Relaxed structures from a DFT study of the reaction SnH4(g) → SnH3* + H* (dissociative adsorption; SnH3 goes to the Ge atom and H to the Sn atom) at neighbouring atoms of two dimers in one row (bare Ge and bare Sn) on clean Ge(001)-2×1

They can include metastable forms and reference structures, such as a clean host or a free molecule. Learned potentials proposed many of the starting structures, and made any amorphous part.

A slab (Ge111H36Sn2), relaxed in r2SCAN+rVV10 with the first 64 atoms held:
149
Lattice="16.001 0 0 0 16.001 0 0 0 25" pbc="T T F"
H 2 0.829 6
H 6 0.829 6
H 10.001 0.829 6
H 14.001 0.829 6
H 2 3.171 6
H 6 3.171 6
H 10.001 3.171 6
H 14.001 3.171 6
H 2 4.829 6
H 6 4.829 6
H 10.001 4.829 6
H 14.001 4.829 6
H 2 7.171 6
H 6 7.171 6
H 10.001 7.171 6
H 14.001 7.171 6
H 2 8.83 6
H 6 8.83 6
H 10.001 8.83 6
H 14.001 8.83 6
H 2 11.172 6
H 6 11.172 6
H 10.001 11.172 6
H 14.001 11.172 6
H 2 12.83 6
H 6 12.83 6
H 10.001 12.83 6
H 14.001 12.83 6
H 2 15.172 6
H 6 15.172 6
H 10.001 15.172 6
H 14.001 15.172 6
Ge 2 2 7
Ge 6 2 7
Ge 10.001 2 7
Ge 14.001 2 7
Ge 2 6 7
Ge 6 6 7
Ge 10.001 6 7
Ge 14.001 6 7
Ge 2 10.001 7
Ge 6 10.001 7
Ge 10.001 10.001 7
Ge 14.001 10.001 7
Ge 2 14.001 7
Ge 6 14.001 7
Ge 10.001 14.001 7
Ge 14.001 14.001 7
Ge 0 2 8.414
Ge 4 2 8.414
Ge 8.001 2 8.414
Ge 12.001 2 8.414
Ge 0 6 8.414
Ge 4 6 8.414
Ge 8.001 6 8.414
Ge 12.001 6 8.414
Ge 0 10.001 8.414
Ge 4 10.001 8.414
Ge 8.001 10.001 8.414
Ge 12.001 10.001 8.414
Ge 0 14.001 8.414
Ge 4 14.001 8.414
Ge 8.001 14.001 8.414
Ge 12.001 14.001 8.414
Ge 4.067 0.003 9.821
Ge 7.997 -0.001 9.825
Ge 12.053 -0.001 9.824
Ge 15.985 0.002 9.829
Ge 4.023 4.003 9.827
Ge 7.952 3.999 9.821
Ge 12.003 3.996 9.819
Ge 15.926 4.001 9.824
Ge 4.071 7.999 9.819
Ge 8.005 8.003 9.829
Ge 12.042 8.002 9.828
Ge 15.97 7.999 9.82
Ge 4.031 11.998 9.83
Ge 7.956 12.002 9.824
Ge 12.003 12.003 9.819
Ge 15.929 12.001 9.822
Ge 2.038 0.001 11.146
Ge 1.963 3.991 11.133
Ge 2.025 8 11.117
Ge 1.966 12.009 11.13
Ge 9.975 4.007 11.156
Ge 10.032 8.011 11.186
Ge 9.98 11.981 11.164
Ge 10.031 15.985 11.165
Ge 6.032 0.007 11.318
Ge 14.024 0.005 11.327
Ge 5.986 4.003 11.324
Ge 13.955 3.998 11.324
Ge 6.035 7.999 11.32
Ge 14.015 7.997 11.323
Ge 5.994 12.003 11.332
Ge 13.957 12.004 11.32
Ge 1.994 2.004 12.542
Ge 9.999 1.995 12.536
Ge 1.995 6.007 12.508
Ge 9.972 5.992 12.546
Ge 1.995 9.994 12.504
Ge 1.997 13.995 12.538
Ge 9.966 10.018 12.581
Ge 10 13.976 12.55
Ge 6.023 2.006 12.784
Ge 13.968 2.003 12.79
Ge 6.088 5.999 12.784
Ge 13.936 5.995 12.785
Ge 6.083 9.994 12.779
Ge 13.943 10.001 12.772
Ge 6.021 14.017 12.779
Ge 13.977 14.006 12.779
Ge 3.956 6.011 14.041
Ge 3.954 9.994 14.036
Ge 3.933 1.86 14.119
Ge 11.893 1.885 14.148
Ge 0.063 2.117 14.118
Ge 8.089 2.174 14.144
Ge 0.049 5.829 14.08
Ge 0.051 10.167 14.073
Ge 0.067 13.882 14.111
Ge 8.083 13.927 14.136
Ge 11.912 14.121 14.14
Ge 3.933 14.151 14.118
Ge 8.145 5.94 14.159
Ge 11.871 6.16 14.154
Ge 11.894 9.842 14.158
Ge 8.117 10.021 14.18
Ge 0.978 -0.001 14.912
Ge 8.99 0.049 14.888
Ge 2.993 3.952 14.933
Ge 10.982 4.021 14.913
Ge 0.777 8 14.894
Ge 2.994 12.057 14.93
Ge 11.086 11.986 14.97
Ge 3.246 8.004 15.295
Ge 8.795 7.977 15.354
Ge 3.372 0.004 15.734
Ge 11.37 0.002 15.743
Ge 0.593 3.994 15.732
Ge 8.604 4.038 15.737
Ge 0.59 12.005 15.726
Ge 11.347 7.999 15.807
Sn 8.546 11.996 15.987
H 8.091 7.973 16.733
Sn 3.984 8.021 17.804
H 4.892 6.61 18.126
H 4.936 9.413 18.084
H 2.608 8.059 18.819

A slab (Ge111H36Sn2), relaxed in r2SCAN+rVV10 with the first 64 atoms held:
149
Lattice="16.001 0 0 0 16.001 0 0 0 25" pbc="T T F"
H 2 0.829 6
H 6 0.829 6
H 10.001 0.829 6
H 14.001 0.829 6
H 2 3.171 6
H 6 3.171 6
H 10.001 3.171 6
H 14.001 3.171 6
H 2 4.829 6
H 6 4.829 6
H 10.001 4.829 6
H 14.001 4.829 6
H 2 7.171 6
H 6 7.171 6
H 10.001 7.171 6
H 14.001 7.171 6
H 2 8.83 6
H 6 8.83 6
H 10.001 8.83 6
H 14.001 8.83 6
H 2 11.172 6
H 6 11.172 6
H 10.001 11.172 6
H 14.001 11.172 6
H 2 12.83 6
H 6 12.83 6
H 10.001 12.83 6
H 14.001 12.83 6
H 2 15.172 6
H 6 15.172 6
H 10.001 15.172 6
H 14.001 15.172 6
Ge 2 2 7
Ge 6 2 7
Ge 10.001 2 7
Ge 14.001 2 7
Ge 2 6 7
Ge 6 6 7
Ge 10.001 6 7
Ge 14.001 6 7
Ge 2 10.001 7
Ge 6 10.001 7
Ge 10.001 10.001 7
Ge 14.001 10.001 7
Ge 2 14.001 7
Ge 6 14.001 7
Ge 10.001 14.001 7
Ge 14.001 14.001 7
Ge 0 2 8.414
Ge 4 2 8.414
Ge 8.001 2 8.414
Ge 12.001 2 8.414
Ge 0 6 8.414
Ge 4 6 8.414
Ge 8.001 6 8.414
Ge 12.001 6 8.414
Ge 0 10.001 8.414
Ge 4 10.001 8.414
Ge 8.001 10.001 8.414
Ge 12.001 10.001 8.414
Ge 0 14.001 8.414
Ge 4 14.001 8.414
Ge 8.001 14.001 8.414
Ge 12.001 14.001 8.414
Ge 4.065 0.003 9.821
Ge 7.997 -0.001 9.824
Ge 12.054 -0.001 9.825
Ge 15.984 0.002 9.829
Ge 4.023 4.003 9.827
Ge 7.952 3.998 9.82
Ge 12.003 3.996 9.819
Ge 15.925 4 9.823
Ge 4.071 7.999 9.818
Ge 8.006 8.003 9.829
Ge 12.043 8.002 9.828
Ge 15.969 8 9.82
Ge 4.03 11.998 9.831
Ge 7.957 12.002 9.824
Ge 12.005 12.002 9.82
Ge 15.93 12 9.823
Ge 2.036 0 11.146
Ge 1.961 3.989 11.133
Ge 2.025 8.001 11.116
Ge 1.967 12.009 11.132
Ge 9.975 4.007 11.156
Ge 10.033 8.011 11.186
Ge 9.98 11.981 11.163
Ge 10.031 15.985 11.164
Ge 6.031 0.008 11.317
Ge 14.023 0.004 11.328
Ge 5.987 4.003 11.322
Ge 13.956 3.998 11.325
Ge 6.036 7.998 11.318
Ge 14.015 7.998 11.325
Ge 5.994 12.003 11.332
Ge 13.959 12.004 11.322
Ge 1.992 2.003 12.544
Ge 9.997 1.995 12.535
Ge 1.992 6.006 12.503
Ge 9.972 5.992 12.546
Ge 1.997 9.992 12.508
Ge 1.996 13.996 12.539
Ge 9.999 13.976 12.549
Ge 9.967 10.018 12.581
Ge 6.021 2.006 12.782
Ge 13.97 2.003 12.792
Ge 6.088 5.999 12.78
Ge 13.938 5.995 12.786
Ge 6.085 9.993 12.778
Ge 13.946 10.001 12.775
Ge 6.021 14.018 12.776
Ge 13.978 14.006 12.782
Ge 3.955 6.015 14.031
Ge 3.959 9.995 14.038
Ge 3.932 1.862 14.118
Ge 11.891 1.884 14.144
Ge 0.063 2.12 14.125
Ge 8.087 2.173 14.144
Ge 0.052 5.832 14.082
Ge 0.053 10.17 14.079
Ge 0.068 13.884 14.114
Ge 8.082 13.927 14.134
Ge 11.91 14.12 14.14
Ge 3.935 14.155 14.115
Ge 8.144 5.94 14.158
Ge 11.872 6.159 14.154
Ge 11.894 9.843 14.159
Ge 8.118 10.02 14.179
Ge 0.979 0.002 14.915
Ge 8.988 0.049 14.887
Ge 2.997 3.957 14.93
Ge 10.982 4.019 14.912
Ge 0.781 8.002 14.9
Ge 3.001 12.059 14.928
Ge 11.079 11.985 14.967
Ge 3.252 8.003 15.296
Ge 8.795 7.977 15.352
Ge 3.374 0.006 15.735
Ge 11.369 0.002 15.741
Ge 0.599 3.999 15.735
Ge 8.603 4.038 15.736
Ge 0.6 12.009 15.727
Ge 11.347 7.998 15.807
Sn 8.541 11.996 15.986
H 8.091 7.973 16.732
Sn 4.02 7.939 17.796
H 4.93 6.511 18.028
H 4.981 9.313 18.127
H 2.662 7.924 18.837

A slab (Ge111H36Sn2), relaxed in r2SCAN+rVV10 with the first 64 atoms held:
149
Lattice="16.001 0 0 0 16.001 0 0 0 25" pbc="T T F"
H 2 0.829 6
H 6 0.829 6
H 10.001 0.829 6
H 14.001 0.829 6
H 2 3.171 6
H 6 3.171 6
H 10.001 3.171 6
H 14.001 3.171 6
H 2 4.829 6
H 6 4.829 6
H 10.001 4.829 6
H 14.001 4.829 6
H 2 7.171 6
H 6 7.171 6
H 10.001 7.171 6
H 14.001 7.171 6
H 2 8.83 6
H 6 8.83 6
H 10.001 8.83 6
H 14.001 8.83 6
H 2 11.172 6
H 6 11.172 6
H 10.001 11.172 6
H 14.001 11.172 6
H 2 12.83 6
H 6 12.83 6
H 10.001 12.83 6
H 14.001 12.83 6
H 2 15.172 6
H 6 15.172 6
H 10.001 15.172 6
H 14.001 15.172 6
Ge 2 2 7
Ge 6 2 7
Ge 10.001 2 7
Ge 14.001 2 7
Ge 2 6 7
Ge 6 6 7
Ge 10.001 6 7
Ge 14.001 6 7
Ge 2 10.001 7
Ge 6 10.001 7
Ge 10.001 10.001 7
Ge 14.001 10.001 7
Ge 2 14.001 7
Ge 6 14.001 7
Ge 10.001 14.001 7
Ge 14.001 14.001 7
Ge 0 2 8.414
Ge 4 2 8.414
Ge 8.001 2 8.414
Ge 12.001 2 8.414
Ge 0 6 8.414
Ge 4 6 8.414
Ge 8.001 6 8.414
Ge 12.001 6 8.414
Ge 0 10.001 8.414
Ge 4 10.001 8.414
Ge 8.001 10.001 8.414
Ge 12.001 10.001 8.414
Ge 0 14.001 8.414
Ge 4 14.001 8.414
Ge 8.001 14.001 8.414
Ge 12.001 14.001 8.414
Ge 4.061 0.002 9.82
Ge 7.992 -0.001 9.829
Ge 12.058 -0.001 9.828
Ge 15.987 0.002 9.823
Ge 4.01 4 9.823
Ge 7.937 4 9.823
Ge 12.016 3.997 9.82
Ge 15.935 4.001 9.823
Ge 4.061 7.998 9.82
Ge 7.992 8.002 9.827
Ge 12.056 8.002 9.827
Ge 15.987 7.999 9.823
Ge 4.017 12.001 9.826
Ge 7.941 12.001 9.826
Ge 12.018 12.002 9.821
Ge 15.939 12.001 9.822
Ge 2.032 0.001 11.142
Ge 1.965 4 11.143
Ge 9.973 3.994 11.137
Ge 2.032 8 11.142
Ge 1.969 12 11.142
Ge 9.979 11.996 11.143
Ge 10.031 8.008 11.164
Ge 10.033 15.984 11.166
Ge 6.026 0.007 11.32
Ge 14.03 0.005 11.325
Ge 5.966 4.004 11.326
Ge 13.968 4.002 11.329
Ge 6.026 7.996 11.32
Ge 14.029 7.997 11.322
Ge 5.974 12.003 11.333
Ge 13.972 12.001 11.326
Ge 1.995 2 12.533
Ge 9.997 1.998 12.54
Ge 1.995 6.001 12.532
Ge 9.988 5.985 12.523
Ge 1.997 10 12.533
Ge 1.999 14.001 12.529
Ge 9.99 10.022 12.551
Ge 9.996 13.973 12.556
Ge 5.993 2.006 12.785
Ge 13.995 2.003 12.789
Ge 5.999 6 12.789
Ge 13.987 6.001 12.789
Ge 5.995 9.99 12.779
Ge 13.997 9.995 12.778
Ge 5.994 14.017 12.781
Ge 14.004 14.006 12.78
Ge 3.909 1.874 14.126
Ge 11.91 1.883 14.136
Ge 0.08 2.129 14.127
Ge 8.071 2.168 14.132
Ge 0.078 5.871 14.124
Ge 8.099 5.853 14.096
Ge 3.911 6.131 14.126
Ge 11.896 6.137 14.123
Ge 3.914 9.872 14.123
Ge 11.921 9.87 14.125
Ge 0.081 10.129 14.122
Ge 8.077 10.109 14.105
Ge 0.086 13.872 14.121
Ge 8.066 13.935 14.129
Ge 3.912 14.137 14.123
Ge 11.93 14.128 14.13
Ge 0.982 0 14.912
Ge 8.986 0.052 14.889
Ge 3.008 4.004 14.912
Ge 11.001 4.011 14.92
Ge 0.978 8 14.914
Ge 3.017 12.004 14.906
Ge 8.906 7.983 15.008
Ge 11.103 12 14.969
Ge 3.372 0.003 15.739
Ge 11.369 0.004 15.732
Ge 0.618 4.001 15.737
Ge 8.608 4.022 15.738
Ge 3.372 8.003 15.736
Ge 11.377 8.004 15.745
Ge 0.626 12.001 15.732
Sn 8.555 12.006 15.982
H 7.983 8.041 16.597
Sn 8.521 7.816 18.301
H 9.412 6.374 18.354
H 9.409 9.207 18.697
H 7.027 7.715 19.12

A slab (Ge111H38Sn2), relaxed in r2SCAN+rVV10 with the first 64 atoms held:
151
Lattice="16.001 0 0 0 16.001 0 0 0 25" pbc="T T F"
H 2 0.829 6
H 6 0.829 6
H 10.001 0.829 6
H 14.001 0.829 6
H 2 3.171 6
H 6 3.171 6
H 10.001 3.171 6
H 14.001 3.171 6
H 2 4.829 6
H 6 4.829 6
H 10.001 4.829 6
H 14.001 4.829 6
H 2 7.171 6
H 6 7.171 6
H 10.001 7.171 6
H 14.001 7.171 6
H 2 8.83 6
H 6 8.83 6
H 10.001 8.83 6
H 14.001 8.83 6
H 2 11.172 6
H 6 11.172 6
H 10.001 11.172 6
H 14.001 11.172 6
H 2 12.83 6
H 6 12.83 6
H 10.001 12.83 6
H 14.001 12.83 6
H 2 15.172 6
H 6 15.172 6
H 10.001 15.172 6
H 14.001 15.172 6
Ge 2 2 7
Ge 6 2 7
Ge 10.001 2 7
Ge 14.001 2 7
Ge 2 6 7
Ge 6 6 7
Ge 10.001 6 7
Ge 14.001 6 7
Ge 2 10.001 7
Ge 6 10.001 7
Ge 10.001 10.001 7
Ge 14.001 10.001 7
Ge 2 14.001 7
Ge 6 14.001 7
Ge 10.001 14.001 7
Ge 14.001 14.001 7
Ge 0 2 8.414
Ge 4 2 8.414
Ge 8.001 2 8.414
Ge 12.001 2 8.414
Ge 0 6 8.414
Ge 4 6 8.414
Ge 8.001 6 8.414
Ge 12.001 6 8.414
Ge 0 10.001 8.414
Ge 4 10.001 8.414
Ge 8.001 10.001 8.414
Ge 12.001 10.001 8.414
Ge 0 14.001 8.414
Ge 4 14.001 8.414
Ge 8.001 14.001 8.414
Ge 12.001 14.001 8.414
Ge 4.056 0.004 9.818
Ge 7.992 0.003 9.825
Ge 12.056 0.002 9.827
Ge 15.983 0.001 9.826
Ge 4.018 4 9.826
Ge 7.941 3.999 9.824
Ge 12.016 3.994 9.819
Ge 15.942 3.999 9.821
Ge 4.058 7.998 9.82
Ge 7.984 8 9.821
Ge 12.045 8.001 9.823
Ge 15.986 8 9.824
Ge 4.02 12 9.83
Ge 7.955 12.001 9.825
Ge 12.018 12.002 9.822
Ge 15.939 12.001 9.824
Ge 2.029 0 11.144
Ge 1.97 3.999 11.144
Ge 9.977 3.996 11.141
Ge 2.03 8 11.146
Ge 1.97 12 11.145
Ge 10.017 8.013 11.152
Ge 9.985 11.996 11.151
Ge 10.028 15.988 11.162
Ge 6.024 0.016 11.313
Ge 5.975 4.01 11.334
Ge 13.973 3.993 11.321
Ge 6.022 7.99 11.32
Ge 14.019 8.003 11.316
Ge 5.988 11.997 11.329
Ge 13.974 12.006 11.33
Ge 14.025 15.997 11.331
Ge 2 2 12.533
Ge 9.999 1.999 12.55
Ge 1.999 5.998 12.534
Ge 9.97 5.994 12.502
Ge 1.997 10 12.536
Ge 9.996 10.008 12.531
Ge 1.999 14.002 12.534
Ge 10.038 13.989 12.535
Ge 5.995 2.007 12.791
Ge 14.004 2 12.79
Ge 6.015 6.002 12.804
Ge 14.013 5.998 12.768
Ge 5.989 9.988 12.778
Ge 14.002 9.993 12.78
Ge 5.978 14.02 12.762
Ge 13.988 14.007 12.799
Ge 3.91 1.877 14.13
Ge 11.925 1.858 14.145
Ge 0.088 2.127 14.129
Ge 8.07 2.186 14.15
Ge 0.085 5.868 14.13
Ge 8.129 5.896 14.103
Ge 11.901 6.019 14.06
Ge 3.916 6.134 14.127
Ge 3.912 9.87 14.131
Ge 8.093 9.937 14.068
Ge 11.893 10 14.074
Ge 0.081 10.129 14.127
Ge 0.081 13.87 14.123
Ge 3.912 14.14 14.13
Ge 8.078 14.062 14.057
Ge 11.896 14.095 14.126
Ge 9.044 0.11 14.924
Ge 10.958 3.95 14.941
Ge 3.012 4.008 14.916
Ge 0.98 8 14.917
Ge 3.018 12.004 14.912
Ge 0.985 15.996 14.915
Ge 8.697 7.936 15.333
Ge 11.202 8.001 15.33
Ge 11.433 12.028 15.363
Sn 8.773 12.006 15.534
Ge 3.376 0.007 15.745
Ge 0.619 3.997 15.744
Ge 8.574 4.05 15.744
Ge 3.373 8.001 15.746
Ge 0.622 12.002 15.738
Ge 11.423 15.979 15.741
H 11.771 7.966 16.759
H 12.076 11.99 16.76
H 8.137 12.04 17.132
Sn 7.724 8.017 17.759
H 6.673 6.696 18.026
H 6.841 9.471 17.954
H 8.977 7.976 18.925

A slab (Ge111H36Sn2), relaxed in r2SCAN+rVV10 with the first 64 atoms held:
149
Lattice="16.001 0 0 0 16.001 0 0 0 25" pbc="T T F"
H 2 0.829 6
H 6 0.829 6
H 10.001 0.829 6
H 14.001 0.829 6
H 2 3.171 6
H 6 3.171 6
H 10.001 3.171 6
H 14.001 3.171 6
H 2 4.829 6
H 6 4.829 6
H 10.001 4.829 6
H 14.001 4.829 6
H 2 7.171 6
H 6 7.171 6
H 10.001 7.171 6
H 14.001 7.171 6
H 2 8.83 6
H 6 8.83 6
H 10.001 8.83 6
H 14.001 8.83 6
H 2 11.172 6
H 6 11.172 6
H 10.001 11.172 6
H 14.001 11.172 6
H 2 12.83 6
H 6 12.83 6
H 10.001 12.83 6
H 14.001 12.83 6
H 2 15.172 6
H 6 15.172 6
H 10.001 15.172 6
H 14.001 15.172 6
Ge 2 2 7
Ge 6 2 7
Ge 10.001 2 7
Ge 14.001 2 7
Ge 2 6 7
Ge 6 6 7
Ge 10.001 6 7
Ge 14.001 6 7
Ge 2 10.001 7
Ge 6 10.001 7
Ge 10.001 10.001 7
Ge 14.001 10.001 7
Ge 2 14.001 7
Ge 6 14.001 7
Ge 10.001 14.001 7
Ge 14.001 14.001 7
Ge 0 2 8.414
Ge 4 2 8.414
Ge 8.001 2 8.414
Ge 12.001 2 8.414
Ge 0 6 8.414
Ge 4 6 8.414
Ge 8.001 6 8.414
Ge 12.001 6 8.414
Ge 0 10.001 8.414
Ge 4 10.001 8.414
Ge 8.001 10.001 8.414
Ge 12.001 10.001 8.414
Ge 0 14.001 8.414
Ge 4 14.001 8.414
Ge 8.001 14.001 8.414
Ge 12.001 14.001 8.414
Ge 4.054 0.004 9.816
Ge 7.989 0.002 9.824
Ge 12.055 0.001 9.827
Ge 15.984 0.002 9.824
Ge 4.015 4 9.824
Ge 7.94 4 9.824
Ge 12.018 3.995 9.819
Ge 15.943 4 9.821
Ge 4.057 7.998 9.819
Ge 7.984 8.001 9.825
Ge 12.046 8.002 9.826
Ge 15.986 8 9.824
Ge 4.02 12.001 9.828
Ge 7.958 11.999 9.831
Ge 12.02 12 9.826
Ge 15.94 12.001 9.823
Ge 2.028 0.001 11.143
Ge 1.97 4.001 11.145
Ge 9.979 3.989 11.137
Ge 2.03 8 11.145
Ge 1.971 12.001 11.144
Ge 10.021 8.008 11.162
Ge 9.991 11.986 11.167
Ge 10.026 15.981 11.16
Ge 6.02 0.017 11.309
Ge 14.026 0 11.327
Ge 5.97 4.008 11.329
Ge 13.975 3.995 11.32
Ge 6.019 7.99 11.32
Ge 14.021 8.003 11.317
Ge 5.985 12.001 11.329
Ge 13.976 12.009 11.332
Ge 1.999 2.001 12.533
Ge 9.997 1.992 12.541
Ge 2.002 6 12.537
Ge 9.963 5.988 12.506
Ge 1.995 10 12.535
Ge 1.998 14.002 12.532
Ge 10.03 13.981 12.544
Ge 9.969 9.996 12.562
Ge 5.993 2.007 12.787
Ge 14.004 2.002 12.787
Ge 6.008 5.998 12.799
Ge 14.017 6 12.77
Ge 5.977 9.99 12.776
Ge 14.006 9.994 12.78
Ge 5.975 14.025 12.76
Ge 13.991 14.013 12.796
Ge 3.91 1.878 14.128
Ge 11.919 1.871 14.132
Ge 0.087 2.131 14.129
Ge 8.068 2.188 14.141
Ge 0.088 5.87 14.131
Ge 8.116 5.889 14.094
Ge 11.91 6.04 14.069
Ge 3.918 6.135 14.131
Ge 3.906 9.872 14.129
Ge 8.057 9.938 14.092
Ge 11.912 10.016 14.094
Ge 0.083 10.133 14.127
Ge 0.082 13.875 14.121
Ge 3.909 14.141 14.128
Ge 8.067 14.062 14.063
Ge 11.907 14.108 14.129
Ge 0.985 0 14.913
Ge 9.041 0.111 14.914
Ge 3.014 4.009 14.918
Ge 10.963 3.968 14.925
Ge 0.982 8.003 14.916
Ge 3.016 12.006 14.911
Ge 8.673 7.926 15.327
Ge 11.202 8.013 15.362
Ge 11.459 12.042 15.395
Sn 8.778 12.01 15.536
Ge 3.376 0.008 15.744
Ge 0.621 4 15.745
Ge 8.58 4.049 15.737
Ge 3.374 8.003 15.746
Ge 0.621 12.007 15.738
Ge 11.42 15.997 15.731
H 8.116 12.059 17.124
Sn 7.577 7.887 17.702
H 6.442 6.607 17.758
H 6.751 9.364 17.969
H 8.728 7.666 18.949

A slab (Ge111H36Sn2), relaxed in r2SCAN+rVV10 with the first 64 atoms held:
149
Lattice="16.001 0 0 0 16.001 0 0 0 25" pbc="T T F"
H 2 0.829 6
H 6 0.829 6
H 10.001 0.829 6
H 14.001 0.829 6
H 2 3.171 6
H 6 3.171 6
H 10.001 3.171 6
H 14.001 3.171 6
H 2 4.829 6
H 6 4.829 6
H 10.001 4.829 6
H 14.001 4.829 6
H 2 7.171 6
H 6 7.171 6
H 10.001 7.171 6
H 14.001 7.171 6
H 2 8.83 6
H 6 8.83 6
H 10.001 8.83 6
H 14.001 8.83 6
H 2 11.172 6
H 6 11.172 6
H 10.001 11.172 6
H 14.001 11.172 6
H 2 12.83 6
H 6 12.83 6
H 10.001 12.83 6
H 14.001 12.83 6
H 2 15.172 6
H 6 15.172 6
H 10.001 15.172 6
H 14.001 15.172 6
Ge 2 2 7
Ge 6 2 7
Ge 10.001 2 7
Ge 14.001 2 7
Ge 2 6 7
Ge 6 6 7
Ge 10.001 6 7
Ge 14.001 6 7
Ge 2 10.001 7
Ge 6 10.001 7
Ge 10.001 10.001 7
Ge 14.001 10.001 7
Ge 2 14.001 7
Ge 6 14.001 7
Ge 10.001 14.001 7
Ge 14.001 14.001 7
Ge 0 2 8.414
Ge 4 2 8.414
Ge 8.001 2 8.414
Ge 12.001 2 8.414
Ge 0 6 8.414
Ge 4 6 8.414
Ge 8.001 6 8.414
Ge 12.001 6 8.414
Ge 0 10.001 8.414
Ge 4 10.001 8.414
Ge 8.001 10.001 8.414
Ge 12.001 10.001 8.414
Ge 0 14.001 8.414
Ge 4 14.001 8.414
Ge 8.001 14.001 8.414
Ge 12.001 14.001 8.414
Ge 4.055 0.003 9.818
Ge 7.994 0.003 9.83
Ge 12.057 0.002 9.829
Ge 15.978 0 9.831
Ge 4.015 3.999 9.822
Ge 7.938 4.001 9.822
Ge 12.019 3.997 9.817
Ge 15.949 3.998 9.815
Ge 4.053 7.999 9.819
Ge 7.97 8.002 9.818
Ge 12.048 8.002 9.822
Ge 15.983 8.004 9.825
Ge 4.019 12.002 9.826
Ge 7.964 11.991 9.838
Ge 12.03 11.998 9.827
Ge 15.946 12.005 9.821
Ge 2.028 0 11.144
Ge 1.972 3.999 11.143
Ge 9.978 3.975 11.134
Ge 2.025 8.005 11.148
Ge 10.01 7.998 11.138
Ge 1.972 12.006 11.147
Ge 10.008 11.987 11.174
Ge 10.034 15.974 11.166
Ge 6.022 0.012 11.313
Ge 5.968 4.003 11.327
Ge 13.982 3.987 11.31
Ge 6.014 7.997 11.323
Ge 14.015 8.022 11.321
Ge 5.981 12.007 11.323
Ge 13.988 12.031 11.33
Ge 14.019 15.989 11.343
Ge 1.999 2 12.533
Ge 1.996 6.001 12.53
Ge 9.926 5.986 12.489
Ge 1.997 10.005 12.539
Ge 1.997 14.005 12.54
Ge 9.996 1.99 12.55
Ge 9.968 9.96 12.569
Ge 10.052 13.981 12.554
Ge 14.041 5.999 12.739
Ge 5.993 2.005 12.787
Ge 14.006 2.003 12.789
Ge 5.989 5.997 12.79
Ge 5.97 10.005 12.772
Ge 14.006 10.022 12.781
Ge 5.983 14.019 12.767
Ge 13.951 14.01 12.836
Ge 11.931 6.01 14.027
Ge 3.91 1.874 14.13
Ge 11.924 1.866 14.143
Ge 0.089 2.127 14.129
Ge 8.067 2.167 14.144
Ge 0.09 5.873 14.13
Ge 8.085 5.877 14.104
Ge 3.904 6.135 14.126
Ge 3.905 9.879 14.135
Ge 8.05 10.033 14.086
Ge 0.082 10.148 14.131
Ge 11.943 10.275 14.142
Ge 0.073 13.874 14.124
Ge 8.083 14.018 14.059
Ge 3.914 14.139 14.132
Ge 11.865 13.998 14.194
Ge 9.035 0.079 14.904
Ge 3.009 4.004 14.915
Ge 10.926 3.961 14.922
Ge 0.975 8.013 14.911
Ge 11.102 8.125 14.89
Ge 3.02 12.013 14.929
Ge 0.986 15.995 14.917
Ge 8.626 7.968 15.242
Sn 8.856 12.032 15.616
Ge 3.38 0.005 15.748
Ge 0.616 3.998 15.744
Ge 8.549 4.041 15.745
Ge 3.367 8.004 15.742
Ge 0.62 12.015 15.749
Ge 11.4 15.975 15.713
Ge 11.617 12.093 15.839
H 8.37 7.975 16.761
H 5.711 13.153 17.265
H 6.104 10.439 17.59
Sn 6.898 11.962 17.629
H 7.455 12.236 19.224
